Au8Al in I4/mmm; LDA; density of states within about 0.2 eV of the Fermi level: 0.301 states/eV per atom
Cs2HgBr (001) in Cmcm, #63, thickness t = 7.7 Å; HSE06; work function: 1.94 eV
MgCoCuO4 in Imma, #74; r²SCAN+rVV10; largest spin moment on one atom: 1.000 μB
Ta4Co5 (100) in I4/mmm, #139, thickness t = 12.0 Å; HSE06 (remark: doubtful: it includes the strain energy of another functional's geometry); surface energy: 3.22 J/m²
TaW (311) in Fd-3m, #227, thickness t = 3.9 Å; HISS; theoretical band gap: 0.00 eV
V6AlSn in Pm-3, #200; r2SCAN; density of states within about 0.4 eV of the Fermi level: 1.099 states/eV per atom; spin polarisation near the Fermi level: -24.02 %; largest spin moment on one atom: 0.341 μB; energy of mixing from V3Sn and V3Al in the Pm-3n structure: 4.714 meV/atom
Ta in P63/mmc, #194; r²SCAN+SOC; density of states within about 0.4 eV of the Fermi level: 0.732 states/eV per atom
Y5Ir2Sb in I4/mcm, #140, La incorporated on the Y sublattice (3-fold site), 10% La-doped; WC; density of states within about 0.4 eV of the Fermi level: 0.888 states/eV per atom
L1₂-ordered Pt3Ag, Li incorporated on the Pt sublattice, on 1 of 24 sublattice sites; PBEsol (remark: doubtful); substitution energy: -0.84 eV
CaAgBi in Cmc21, #36, neutral Cu interstitial, 24-atom cell, chemical potentials of the pure elements; PET-OMAD-S (machine-learned potential); formation energy: 1.01 eV
Sr4Au2N (100) in I4/mmm, #139, thickness t = 7.6 Å; HSE06 (remark: doubtful); density of states within about 0.2 eV of the Fermi level: 0.465 states/eV per atom
paramelaconite (Cu4O3), Be incorporated on the Cu sublattice (4-fold site), 6.25% Be-doped; HSEsol; density of states within about 0.4 eV of the Fermi level: 0.000 states/eV per atom; net spin moment of the cell: 7 μB; largest spin moment on one atom: 0.714 μB